When tetragonal Co2 Mn1 Rh5 [I4/mmm] is calculated with MACE-MPA-0 (machine-learned potential), the Voigt–Reuss–Hill shear modulus is 114.0 GPa, the Hill Young's modulus E_H is 290.3 GPa, the elastic constant C11 is 321.5 GPa, the elastic constant C12 is 163.3 GPa, the elastic constant C13 is 161.2 GPa and the elastic constant C33 is 303.4 GPa. We ran PET-OMat-S (machine-learned potential) on IrCo4Ag3 [P3m1] and found that its Voigt–Reuss–Hill shear modulus is 49.35 GPa, its Hill Young's modulus E_H is 133.4 GPa, its elastic constant C11 is 260.1 GPa, its elastic constant C12 is 129.5 GPa, its elastic constant C13 is 89.33 GPa and its elastic constant C33 is 220.6 GPa. When orthorhombic Ca1 K1 O6 Sn2 [Cmmm] is calculated with SevenNet-0 (machine-learned potential), the Voigt–Reuss–Hill shear modulus is 56.39 GPa, the Hill Young's modulus E_H is 147.1 GPa, the isotropic Poisson ratio (VRH) is 0.304, the polycrystalline longitudinal sound velocity is 6.321 km s⁻¹, the v_t (polycrystal) is 3.355 km s⁻¹ and the Debye temperature from elastic constants is 466.8 K. When orthorhombic Pb1 Pt10 Sn1 [Pmmm] is calculated with PET-MAD-S 1.6 (machine-learned potential), the Voigt–Reuss–Hill shear modulus is 42.54 GPa, the Hill Young's modulus E_H is 118.7 GPa, the isotropic Poisson ratio (VRH) is 0.396, the polycrystalline longitudinal sound velocity is 3.568 km s⁻¹, the v_t (polycrystal) is 1.484 km s⁻¹ and the Debye temperature from elastic constants is 197.1 K. When monoclinic Ag2 S3 Se1 Sn1 Sr1 [P2₁] is calculated with SevenNet-0 (machine-learned potential), the Voigt–Reuss–Hill shear modulus is 9.70 GPa, the Hill Young's modulus E_H is 26.09 GPa, the ω_max(Γ) of the simulation cell is 305.4 cm⁻¹, the total-energy difference E − E(ordered P1) is -1.171 meV/atom, the isotropic Poisson ratio (VRH) is 0.346 and the polycrystalline longitudinal sound velocity is 2.908 km s⁻¹. We ran PET-OMAD-S (machine-learned potential) on orthorhombic Ge1 Nb2 Si2 Ta1 Ti3 [Ima2] and found that its Voigt–Reuss–Hill shear modulus is 77.46 GPa, its Hill Young's modulus E_H is 200.7 GPa, its ω_max(Γ) of the simulation cell is 410.9 cm⁻¹, its total-energy difference E − E(ordered Amm2) is 0.112 meV/atom, its isotropic Poisson ratio (VRH) is 0.295 and its polycrystalline longitudinal sound velocity is 5.962 km s⁻¹. We ran Stillinger-Weber (force field) on monoclinic ordered HgS₀.₇₅Te₀.₁₂₅Se₀.₁₂₅ [Pm] and found that its Voigt–Reuss–Hill shear modulus is 21.41 GPa, its Hill Young's modulus E_H is 57.61 GPa, its isotropic Poisson ratio (VRH) is 0.345, its polycrystalline longitudinal sound velocity is 3.394 km s⁻¹, its v_t (polycrystal) is 1.649 km s⁻¹ and its Debye temperature from elastic constants is 185.2 K. When monoclinic Al1 B1 Ga1 Sb3 [Cm] is calculated with SevenNet-0 (machine-learned potential), the Voigt–Reuss–Hill shear modulus is 17.87 GPa, the Hill Young's modulus E_H is 48.39 GPa, the isotropic Poisson ratio (VRH) is 0.354, the theoretical Vickers hardness (H_v, empirical model) is 2.699 GPa, the polycrystalline longitudinal sound velocity is 3.899 km s⁻¹ and the v_t (polycrystal) is 1.855 km s⁻¹. We ran GGA-PBEsol on trigonal Ba1 O6 Pt1 Te1 [P312] and found that its Voigt–Reuss–Hill shear modulus is 39.04 GPa, its Hill Young's modulus E_H is 103.8 GPa, its elastic constant C11 is 194.0 GPa, its elastic constant C12 is 107.5 GPa and its elastic constant C13 is 60.67 GPa. We ran PET-MAD-S 1.6 (machine-learned potential) on Mg2SnCdS4 [C2/m] (on the lattice of Mg2SnCdSe4) and found that its Voigt–Reuss–Hill shear modulus is 22.67 GPa, its Hill Young's modulus E_H is 56.67 GPa, its isotropic Poisson ratio (VRH) is 0.250, its polycrystalline longitudinal sound velocity is 4.283 km s⁻¹, its v_t (polycrystal) is 2.474 km s⁻¹ and its Debye temperature from elastic constants is 288.1 K. When Zn4SSeTe2 [P-4m2] is calculated with GGA-PBEsol, the Voigt–Reuss–Hill shear modulus is 26.79 GPa, the Hill Young's modulus E_H is 69.80 GPa, the elastic constant C11 is 103.1 GPa, the elastic constant C12 is 27.63 GPa and the elastic constant C13 is 47.32 GPa. We ran PET-OMAD-S (machine-learned potential) on tetragonal Al1 Cu3 Te4 [I4̄2m] and found that its Voigt–Reuss–Hill shear modulus is 9.26 GPa, its Hill Young's modulus E_H is 26.37 GPa, its elastic constant C11 is 65.07 GPa, its elastic constant C12 is 54.16 GPa, its elastic constant C13 is 54.00 GPa and its elastic constant C33 is 66.68 GPa. We ran PET-OMat-S (machine-learned potential) on orthorhombic Al4 N1 P2 Sb1 [Amm2] and found that its Voigt–Reuss–Hill shear modulus is 37.20 GPa, its Hill Young's modulus E_H is 94.79 GPa, its isotropic Poisson ratio (VRH) is 0.274, its theoretical Vickers hardness (H_v, empirical model) is 5.617 GPa, its polycrystalline longitudinal sound velocity is 6.085 km s⁻¹ and its v_t (polycrystal) is 3.394 km s⁻¹. We ran GGA-PBEsol on cubic Mg1 Mn1 Nb6 [Pm3̄] (lattice fixed to that of Nb₆MnAl) and found that its Voigt–Reuss–Hill shear modulus is 64.01 GPa, its Hill Young's modulus E_H is 172.5 GPa, its elastic constant C11 is 346.2 GPa, its elastic constant C12 is 110.0 GPa, its elastic constant C44 is 41.40 GPa and its isotropic Poisson ratio (VRH) is 0.348. We ran SevenNet-l3i5 (machine-learned potential) on tetragonal Ag1 Pt8 [I4/mmm] and found that its Voigt–Reuss–Hill shear modulus is 50.14 GPa, its Hill Young's modulus E_H is 138.8 GPa, its elastic constant C11 is 278.3 GPa, its elastic constant C12 is 133.7 GPa, its elastic constant C13 is 180.6 GPa and its elastic constant C33 is 246.7 GPa. When Co4Rh5Zn [P4/mmm] is calculated with MACE-MPA-0 (machine-learned potential), the Voigt–Reuss–Hill shear modulus is 97.10 GPa, the Hill Young's modulus E_H is 251.6 GPa, the elastic constant C11 is 363.2 GPa, the elastic constant C12 is 83.61 GPa, the elastic constant C13 is 170.2 GPa and the elastic constant C33 is 269.5 GPa. We ran PET-OMat-S (machine-learned potential) on rhombohedral Te6 Ti3 V1 [R3̄] and found that its Voigt–Reuss–Hill shear modulus is 32.38 GPa, its Hill Young's modulus E_H is 76.17 GPa, its elastic constant C11 is 77.73 GPa, its elastic constant C12 is 14.42 GPa, its elastic constant C13 is 27.32 GPa and its elastic constant C33 is 59.71 GPa. When tetragonal Cu9 Fe1 Ti2 [P4/mmm] is calculated with PET-OMat-S (machine-learned potential), the Voigt–Reuss–Hill shear modulus is 32.75 GPa, the Hill Young's modulus E_H is 91.01 GPa, the elastic constant C11 is 158.8 GPa, the elastic constant C12 is 122.2 GPa, the elastic constant C13 is 130.2 GPa and the elastic constant C33 is 152.6 GPa. When rhombohedral As1 B1 P1 Sb1 [R3m] is calculated with PET-OMAD-S (machine-learned potential), the Voigt–Reuss–Hill shear modulus is 27.09 GPa, the Hill Young's modulus E_H is 71.47 GPa, the elastic constant C11 is 182.5 GPa, the elastic constant C12 is 80.41 GPa, the elastic constant C13 is 10.96 GPa and the elastic constant C33 is 89.50 GPa. When Zn2Hg3Te5 [I-4m2] (on the lattice of Cd2Hg3Te5) is calculated with PET-OMat-S+D3(BJ) (machine-learned potential), the Voigt–Reuss–Hill shear modulus is 15.76 GPa, the Hill Young's modulus E_H is 39.46 GPa, the elastic constant C11 is 51.14 GPa, the elastic constant C12 is 8.19 GPa, the elastic constant C13 is 20.34 GPa and the elastic constant C33 is 38.38 GPa. We ran GGA-PBEsol on tetragonal Al4 Fe5 Mn1 [P4/mmm] (remark: doubtful) and found that its Voigt–Reuss–Hill shear modulus is 118.6 GPa, its Hill Young's modulus E_H is 297.1 GPa, its elastic constant C11 is 301.3 GPa, its elastic constant C12 is 158.2 GPa, its elastic constant C13 is 145.6 GPa and its elastic constant C33 is 300.3 GPa. We ran MACE-MPA-0 (machine-learned potential) on orthorhombic Ga3 Nb2 Ti1 [Cmmm] and found that its Voigt–Reuss–Hill shear modulus is 60.15 GPa, its Hill Young's modulus E_H is 159.5 GPa, its isotropic Poisson ratio (VRH) is 0.326, its polycrystalline longitudinal sound velocity is 5.557 km s⁻¹, its v_t (polycrystal) is 2.824 km s⁻¹ and its Debye temperature from elastic constants is 372.0 K. We ran PET-OMat-S (machine-learned potential) on tetragonal Li8 Pt1 [I4/mmm] and found that its Voigt–Reuss–Hill shear modulus is 9.63 GPa, its Hill Young's modulus E_H is 25.03 GPa, its elastic constant C11 is 36.04 GPa, its elastic constant C12 is 10.99 GPa, its elastic constant C13 is 14.79 GPa and its elastic constant C33 is 34.55 GPa. We ran SevenNet-l3i5 (machine-learned potential) on orthorhombic C2 N1 O1 Zr4 [Imma] and found that its Voigt–Reuss–Hill shear modulus is 104.0 GPa, its Hill Young's modulus E_H is 270.3 GPa, its ω_max(Γ) of the simulation cell is 627.4 cm⁻¹, its total-energy difference E − E(ordered Cmmm) is -10.23 meV/atom, its isotropic Poisson ratio (VRH) is 0.299 and its polycrystalline longitudinal sound velocity is 7.301 km s⁻¹. We ran MACE-MPA-0 (machine-learned potential) on trigonal C3 Mo1 Ta1 Ti1 [P3m1] and found that its Voigt–Reuss–Hill shear modulus is 191.8 GPa, its Hill Young's modulus E_H is 479.9 GPa, its elastic constant C11 is 552.7 GPa, its elastic constant C12 is 181.7 GPa, its elastic constant C13 is 216.0 GPa and its elastic constant C33 is 555.4 GPa. When orthorhombic Hg3 Pb1 S2 Se2 [Fmm2] is calculated with PET-OMat-S (machine-learned potential), the Voigt–Reuss–Hill shear modulus is 6.99 GPa, the Hill Young's modulus E_H is 19.83 GPa, the isotropic Poisson ratio (VRH) is 0.417, the polycrystalline longitudinal sound velocity is 2.670 km s⁻¹, the v_t (polycrystal) is 1.006 km s⁻¹ and the Debye temperature from elastic constants is 108.2 K. When tetragonal Be1 Co2 Si1 [P4/mmm] is calculated with PET-OMat-S (machine-learned potential), the Voigt–Reuss–Hill shear modulus is 111.4 GPa, the Hill Young's modulus E_H is 285.2 GPa, the elastic constant C11 is 311.9 GPa, the elastic constant C12 is 190.2 GPa, the elastic constant C13 is 146.3 GPa and the elastic constant C33 is 355.4 GPa. We ran PET-OMat-S (machine-learned potential) on VSi2C3 [Cmc21] and found that its Voigt–Reuss–Hill shear modulus is 95.83 GPa, its Hill Young's modulus E_H is 245.9 GPa, its isotropic Poisson ratio (VRH) is 0.283, its polycrystalline longitudinal sound velocity is 9.345 km s⁻¹, its v_t (polycrystal) is 5.142 km s⁻¹ and its Debye temperature from elastic constants is 768.9 K. We ran PET-OMat-S (machine-learned potential) on tetragonal Ga1 Ni1 Se2 [P4̄m2] and found that its Voigt–Reuss–Hill shear modulus is 20.23 GPa, its Hill Young's modulus E_H is 54.72 GPa, its elastic constant C11 is 88.30 GPa, its elastic constant C12 is 39.21 GPa, its elastic constant C13 is 55.05 GPa and its elastic constant C33 is 82.71 GPa. We ran r2SCAN meta-GGA on orthorhombic Cd1 Sb2 Sr2 [Cmc2₁] and found that its Voigt–Reuss–Hill shear modulus is 20.30 GPa, its Hill Young's modulus E_H is 50.83 GPa, its isotropic Poisson ratio (VRH) is 0.252, its polycrystalline longitudinal sound velocity is 3.443 km s⁻¹ and its v_t (polycrystal) is 1.982 km s⁻¹. When trigonal Bi1 Ga3 P1 Sb1 [P3m1] is calculated with PET-OMat-S (machine-learned potential), the Voigt–Reuss–Hill shear modulus is 25.73 GPa, the Hill Young's modulus E_H is 64.97 GPa, the elastic constant C11 is 82.05 GPa, the elastic constant C12 is 30.02 GPa, the elastic constant C13 is 22.91 GPa and the elastic constant C33 is 95.29 GPa. When Ni5Si [P-62m] is calculated with PET-OMat-S (machine-learned potential), the Voigt–Reuss–Hill shear modulus is 61.02 GPa, the Hill Young's modulus E_H is 166.9 GPa, the elastic constant C11 is 301.9 GPa, the elastic constant C12 is 190.3 GPa, the elastic constant C13 is 137.1 GPa and the elastic constant C33 is 361.0 GPa.